First-principles data

- Ti10Sn7 (P-31m), Sc substituting for Ti (14-fold site), 1 in 20: r²SCAN N(E) within ~0.4 eV of E_F 0.832 states/eV per atom